DFT results

| compound | space group | functional | largest sphere-integrated spin magnetisation [Bohr magnetons] |
|---|---|---|---|
| WCrRhIr | Pmmm | r²SCAN | 2.02 |
| Na2CdCoO4 | I-4 | r²SCAN+U | 2.18 |